DFT results

crystal  system  theory  remark  initial-state contribution to the Zn 1s binding energy shift from the average over Zn atoms in the defect-free film [eV]  ΔE_B(Zn 1s, initial state) with respect to the same site in the defect-free cell [eV]
a-InGaZnO (In:Ga:Zn = 1:1:4)  Zn atom (bonded to 4 O; 3.81 Å from the defect) at an O vacancy (charge 0; the missing O was bonded to 4 Zn; nearest metals Zn at 1.6 Å, Zn at 1.7 Å, Zn at 1.8 Å, Zn at 1.8 Å and Ga at 3.5 Å)  r2SCAN  not checked against measurements; a learned potential made the glass; with the core hole its sign may differ  0.00  -0.06
a-InZnO (In:Zn = 1:3)  Zn atom (bonded to 3 O and 1 H; to 3 O without the defect; 1.66 Å from the defect) at an O vacancy with one H 3.0 Å away (charge -1; as H on metal; the missing O was bonded to 1 In and 3 Zn; the metals nearest to the vacant site are Zn at 1.4 Å, Zn at 1.5 Å, In at 2.1 Å, Zn at 2.5 Å and Zn at 3.2 Å)  r2SCAN  not checked against measurements; a learned potential made the glass; it may ionize in a larger cell; metals trap two of the electrons, and in HSE06 such forms are almost never as stable as charge +1; without the cell's charged background, about 0.2 eV higher per unit of positive charge; with the core hole its sign may differ  0.41  -0.51
a-InGaZnO (In:Ga:Zn = 1:2:1)  Zn atom (bonded to 4 O; 3.02 Å from the defect) at interstitial H (charge -1; as a hydroxyl; nearest metals In at 2.5 Å, Zn at 2.6 Å, In at 2.7 Å, In at 2.7 Å and Zn at 2.8 Å)  r2SCAN  not checked against measurements; a learned potential made the glass; it may ionize in a larger cell; metals trap two of the electrons, and in HSE06 such forms are almost never as stable as charge +1; includes a lasting rearrangement of the glass; without the cell's charged background, about 0.2 eV higher per unit of positive charge; with the core hole its sign may differ  -0.16  -0.09
a-InZnO (In:Zn = 1:2)  Zn atom (bonded to 4 O; 3.37 Å from the defect) at an O vacancy holding one H (charge -1; as H on metal; the missing O was bonded to 2 In and 2 Zn; nearest metals Zn at 1.9 Å, In at 2.1 Å, In at 2.3 Å, Zn at 2.7 Å and Zn at 3.2 Å)  r2SCAN  not checked against measurements; a learned potential made the glass; it may ionize in a larger cell; metals trap two of the electrons, and in HSE06 such forms are almost never as stable as charge +1; without the cell's charged background, about 0.2 eV higher per unit of positive charge; with the core hole its sign may differ  -0.03  0.14
a-GaZnO (Ga:Zn = 2:1)  Zn atom (bonded to 4 O; to 6 O without the defect; 2.45 Å from the defect) at an O vacancy holding one H (charge +1; as H on metal; the missing O was bonded to 2 Ga and 2 Zn; nearest metals Ga at 1.7 Å, Ga at 2.2 Å, Zn at 2.5 Å, Zn at 2.5 Å and Zn at 2.9 Å)  r2SCAN  not checked against measurements; a learned potential made the glass; without the cell's charged background, about 0.2 eV higher per unit of positive charge; with the core hole its sign may differ  0.00  0.40
a-GaZnO (Ga:Zn = 1:1)  Zn atom (bonded to 4 O; 3.40 Å from the defect) at an O vacancy (charge +2; the missing O was bonded to 2 Ga and 1 Zn; nearest metals Zn at 1.8 Å, Ga at 2.0 Å, Ga at 2.4 Å, Ga at 3.0 Å and Zn at 3.2 Å)  r2SCAN  not checked against measurements; a learned potential made the glass; without the cell's charged background, about 0.2 eV higher per unit of positive charge; with the core hole its sign may differ  0.31  0.14
a-InGaZnO (In:Ga:Zn = 1:1:2)  Zn atom (bonded to 4 O; 3.82 Å from the defect) at an O vacancy with one H 2.4 Å away (charge -1; as H on metal; the missing O was bonded to 1 In, 1 Ga and 2 Zn; the metals nearest to the vacant site are Zn at 1.5 Å, Zn at 1.6 Å, In at 2.0 Å, Ga at 3.0 Å and Ga at 3.6 Å)  r2SCAN  not checked against measurements; a learned potential made the glass; it may ionize in a larger cell; metals trap two of the electrons, and in HSE06 such forms are almost never as stable as charge +1; includes a lasting rearrangement of the glass; without the cell's charged background, about 0.2 eV higher per unit of positive charge; with the core hole its sign may differ  0.10  -0.69
a-InGaZnO (In:Ga:Zn = 5:1:6)  Zn atom (bonded to 4 O; 3.89 Å from the defect) at an O vacancy (charge +2; the missing O was bonded to 4 Zn; nearest metals Zn at 2.5 Å, Zn at 2.6 Å, Zn at 2.6 Å, Zn at 2.9 Å and Zn at 3.0 Å)  r2SCAN  not checked against measurements; a learned potential made the glass; without the cell's charged background, about 0.2 eV higher per unit of positive charge; with the core hole its sign may differ  0.44  0.30
a-InZnO (In:Zn = 5:1)  Zn atom (bonded to 4 O; 3.98 Å from the defect) at interstitial H (charge -1; as a hydroxyl; nearest metals Zn at 2.2 Å, In at 2.4 Å, In at 2.5 Å, In at 2.7 Å and In at 3.1 Å)  r2SCAN  not checked against measurements; a learned potential made the glass; the structure isn't a minimum in HSE06; it may ionize in a larger cell; metals trap two of the electrons, and in HSE06 such forms are almost never as stable as charge +1; includes a lasting rearrangement of the glass; without the cell's charged background, about 0.2 eV higher per unit of positive charge; with the core hole its sign may differ  0.06  -0.03
a-InGaZnO (In:Ga:Zn = 2:1:3)  Zn atom (bonded to 4 O; 3.34 Å from the defect) at an O vacancy with one H 3.6 Å away (charge -1; as H on metal; the missing O was bonded to 1 In, 2 Ga and 1 Zn; the metals nearest to the vacant site are Ga at 1.3 Å, In at 1.7 Å, Zn at 2.7 Å, Ga at 3.1 Å and Zn at 3.3 Å)  r2SCAN  not checked against measurements; a learned potential made the glass; metals trap two of the electrons, and in HSE06 such forms are almost never as stable as charge +1; without the cell's charged background, about 0.2 eV higher per unit of positive charge; with the core hole its sign may differ  -0.28  -0.15
a-GaZnO (Ga:Zn = 1:2)  Zn atom (bonded to 4 O; 3.97 Å from the defect) at interstitial H (charge -1; as a hydroxyl; nearest metals Zn at 2.4 Å, Zn at 2.5 Å, Ga at 2.6 Å, Zn at 2.7 Å and Ga at 3.2 Å)  r2SCAN  not checked against measurements; a learned potential made the glass; the structure isn't a minimum in HSE06; metals trap two of the electrons, and in HSE06 such forms are almost never as stable as charge +1; includes a lasting rearrangement of the glass; without the cell's charged background, about 0.2 eV higher per unit of positive charge; with the core hole its sign may differ  -0.22  0.33
low-density a-InGaZnO₄ (ρ = 5.53 g/cm³)  Zn atom (neighbours O at 1.91, 1.99 and 2.06 Å; H at 1.63 Å; nearest metal Zn at 2.71 Å; 1.63 Å from the defect) at an O vacancy holding one H (charge -1; as H on metal; the missing O was bonded to 3 In and 1 Zn; nearest metals Zn at 2.1 Å, In at 2.3 Å, In at 2.5 Å, In at 2.5 Å and In at 2.8 Å)  r2SCAN  not checked against measurements; a learned potential made the glass; it may ionize in a larger cell; metals trap two of the electrons, and in HSE06 such forms are almost never as stable as charge +1; without the cell's charged background, about 0.2 eV higher per unit of positive charge; with the core hole its sign may differ  0.63  0.10
a-InGaZnO (In:Ga:Zn = 1:4:1)  Zn atom (bonded to 3 O and 1 H; to 4 O without the defect; 1.84 Å from the defect) at an O vacancy holding one H (charge +1; as H on metal; the missing O was bonded to 1 In, 1 Ga and 1 Zn; nearest metals Ga at 2.1 Å, Zn at 2.1 Å, In at 2.7 Å, Ga at 2.7 Å and Zn at 3.1 Å)  r2SCAN  not checked against measurements; a learned potential made the glass; without the cell's charged background, about 0.2 eV higher per unit of positive charge; with the core hole its sign may differ  0.33  -0.17
a-InGaZnO (In:Ga:Zn = 4:1:1)  Zn atom (bonded to 5 O; 3.38 Å from the defect) at interstitial H (charge +1; as a hydroxyl; nearest metals In at 2.5 Å, Zn at 2.5 Å, In at 2.6 Å, In at 2.8 Å and In at 3.0 Å)  r2SCAN  not checked against measurements; a learned potential made the glass; without the cell's charged background, about 0.2 eV higher per unit of positive charge; with the core hole its sign may differ  -0.40  -0.01
a-GaZnO (Ga:Zn = 5:1)  Zn atom (bonded to 4 O; 2.52 Å from the defect) at interstitial H (charge +1; as a hydroxyl; nearest metals Ga at 2.4 Å, Zn at 2.5 Å, Ga at 3.0 Å, Ga at 3.1 Å and Ga at 3.2 Å)  r2SCAN  not checked against measurements; a learned potential made the glass; without the cell's charged background, about 0.2 eV higher per unit of positive charge; with the core hole its sign may differ  -0.03  0.28
a-InGaZnO (In:Ga:Zn = 3:1:2)  Zn atom (bonded to 4 O; 2.97 Å from the defect) at an O vacancy (charge 0; the missing O was bonded to 3 In and 1 Ga; nearest metals In at 1.5 Å, Ga at 1.8 Å, In at 2.3 Å, In at 2.4 Å and Zn at 3.0 Å)  r2SCAN  not checked against measurements; a learned potential made the glass; it may ionize in a larger cell; with the core hole its sign may differ  0.28  0.13